{"compound": "a-InZnO (In:Zn = 1:3)", "system": "Zn atom (neighbours O at 1.85, 1.90 and 1.91 Å; nearest metal Zn at 3.04 Å; 2.46 Å from the defect) at an O vacancy (charge +2; the missing O was bonded to 2 In and 2 Zn; nearest metals In at 2.2 Å, Zn at 2.5 Å, Zn at 2.5 Å, In at 2.7 Å and In at 3.2 Å)", "method": "DFT (r2SCAN)", "remark": "not checked against measurements; a learned potential made the glass; without the cell's charged background, about 0.2 eV higher per unit of positive charge; with the core hole its sign may differ", "initial-state Zn 1s binding-energy shift (relative to its element's mean in the defect-free film) [eV]": 0.66, "initial-state Zn 1s binding-energy shift (relative to the same atom without the defect) [eV]": 0.78}
{"compound": "amorphous InGaZnO₄ quenched at 3 K/ps", "system": "Zn atom (neighbours O at 1.85, 1.94, 2.06 and 2.08 Å; nearest metal In at 2.98 Å), defect-free, quenched sample 7", "method": "DFT (r2SCAN)", "remark": "not checked against measurements; a learned potential made the glass", "initial-state Zn 1s binding-energy shift (relative to its element's mean in the defect-free film) [eV]": 0.43}
{"compound": "amorphous In-Ga-Zn oxide (In:Ga:Zn = 1:1:4)", "system": "Zn atom (bonded to 5 O; to 4 O without the defect; 3.61 Å from the defect) at interstitial H (charge -1; as a hydroxyl; nearest metals Ga at 2.5 Å, Zn at 2.7 Å, In at 2.8 Å, Ga at 3.4 Å and Zn at 3.6 Å)", "method": "DFT (r2SCAN)", "remark": "not checked against measurements; a learned potential made the glass; metals trap two of the electrons, and in HSE06 such forms are almost never as stable as charge +1; includes a lasting rearrangement of the glass; without the cell's charged background, about 0.2 eV higher per unit of positive charge; with the core hole its sign may differ", "initial-state Zn 1s binding-energy shift (relative to its element's mean in the defect-free film) [eV]": -0.68, "initial-state Zn 1s binding-energy shift (relative to the same atom without the defect) [eV]": -0.98}
{"compound": "amorphous oxide with a metal composition of In:Ga:Zn = 1:2:1", "system": "Zn atom (bonded to 5 O; 2.48 Å from the defect) at interstitial H (charge -1; as a hydroxyl; nearest metals Ga at 2.4 Å, Zn at 2.5 Å, Zn at 2.5 Å, In at 2.6 Å and Ga at 2.8 Å)", "method": "DFT (r2SCAN)", "remark": "not checked against measurements; a learned potential made the glass; metals trap two of the electrons, and in HSE06 such forms are almost never as stable as charge +1; without the cell's charged background, about 0.2 eV higher per unit of positive charge; with the core hole its sign may differ", "initial-state Zn 1s binding-energy shift (relative to its element's mean in the defect-free film) [eV]": -0.13, "initial-state Zn 1s binding-energy shift (relative to the same atom without the defect) [eV]": 0.01}
{"compound": "amorphous In-Zn oxide (In:Zn = 1:1)", "system": "Zn atom (bonded to 4 O; 1.72 Å from the defect) at an O vacancy (charge 0; the missing O was bonded to 1 In and 3 Zn; nearest metals Zn at 1.5 Å, Zn at 1.7 Å, Zn at 1.7 Å, Zn at 2.7 Å and In at 3.0 Å)", "method": "DFT (r2SCAN)", "remark": "not checked against measurements; a learned potential made the glass; it may ionize in a larger cell; includes a lasting rearrangement of the glass; with the core hole its sign may differ", "initial-state Zn 1s binding-energy shift (relative to its element's mean in the defect-free film) [eV]": 0.38, "initial-state Zn 1s binding-energy shift (relative to the same atom without the defect) [eV]": 0.36}
{"compound": "amorphous oxide with a metal composition of In:Ga:Zn = 10:1:1", "system": "Zn atom (bonded to 4 O; to 5 O without the defect; 2.13 Å from the defect) at an O vacancy (charge 0; the missing O was bonded to 2 In and 1 Zn; nearest metals In at 1.7 Å, In at 1.9 Å, Zn at 2.1 Å, In at 3.4 Å and In at 3.5 Å)", "method": "DFT (r2SCAN)", "remark": "not checked against measurements; a learned potential made the glass; it may ionize in a larger cell; with the core hole its sign may differ", "initial-state Zn 1s binding-energy shift (relative to its element's mean in the defect-free film) [eV]": 0.41, "initial-state Zn 1s binding-energy shift (relative to the same atom without the defect) [eV]": 0.81}
{"compound": "amorphous In-Ga-Zn oxide (In:Ga:Zn = 4:2:3)", "system": "Zn atom (bonded to 5 O; 3.66 Å from the defect) at interstitial H (charge +1; as a hydroxyl; nearest metals Zn at 2.3 Å, In at 2.4 Å, Ga at 2.5 Å, Zn at 2.7 Å and In at 3.0 Å)", "method": "DFT (r2SCAN)", "remark": "not checked against measurements; a learned potential made the glass; includes a lasting rearrangement of the glass; without the cell's charged background, about 0.2 eV higher per unit of positive charge; with the core hole its sign may differ", "initial-state Zn 1s binding-energy shift (relative to its element's mean in the defect-free film) [eV]": 0.05, "initial-state Zn 1s binding-energy shift (relative to the same atom without the defect) [eV]": -0.04}
{"compound": "amorphous oxide with a metal composition of In:Ga:Zn = 1:3:2", "system": "Zn atom (bonded to 4 O; 2.85 Å from the defect) at an O vacancy holding one H (charge +1; as H on metal; the missing O was bonded to 2 Ga and 1 Zn; nearest metals Ga at 2.0 Å, Ga at 2.0 Å, Zn at 2.9 Å, Ga at 3.2 Å and Ga at 3.3 Å)", "method": "DFT (r2SCAN)", "remark": "not checked against measurements; a learned potential made the glass; without the cell's charged background, about 0.2 eV higher per unit of positive charge; with the core hole its sign may differ", "initial-state Zn 1s binding-energy shift (relative to its element's mean in the defect-free film) [eV]": -0.03, "initial-state Zn 1s binding-energy shift (relative to the same atom without the defect) [eV]": 0.07}
{"compound": "amorphous In-Ga-Zn oxide (In:Ga:Zn = 5:1:6)", "system": "Zn atom (bonded to 4 O; to 5 O without the defect; 3.42 Å from the defect) at interstitial H (charge -1; as a hydroxyl; nearest metals Zn at 2.3 Å, In at 2.6 Å, In at 2.8 Å, Zn at 2.9 Å and In at 2.9 Å)", "method": "DFT (r2SCAN)", "remark": "not checked against measurements; a learned potential made the glass; it may ionize in a larger cell; metals trap two of the electrons, and in HSE06 such forms are almost never as stable as charge +1; without the cell's charged background, about 0.2 eV higher per unit of positive charge; with the core hole its sign may differ", "initial-state Zn 1s binding-energy shift (relative to its element's mean in the defect-free film) [eV]": 0.40, "initial-state Zn 1s binding-energy shift (relative to the same atom without the defect) [eV]": 0.30}
{"compound": "amorphous oxide with a metal composition of In:Ga:Zn = 1:1:2", "system": "Zn atom (bonded to 4 O; 3.71 Å from the defect) at an O vacancy holding one H (charge +1; as H on metal; the missing O was bonded to 1 Ga and 2 Zn; nearest metals Zn at 1.7 Å, Zn at 1.8 Å, Ga at 2.6 Å, Zn at 3.1 Å and Ga at 3.2 Å)", "method": "DFT (r2SCAN)", "remark": "not checked against measurements; a learned potential made the glass; without the cell's charged background, about 0.2 eV higher per unit of positive charge; with the core hole its sign may differ", "initial-state Zn 1s binding-energy shift (relative to its element's mean in the defect-free film) [eV]": 0.25, "initial-state Zn 1s binding-energy shift (relative to the same atom without the defect) [eV]": 0.02}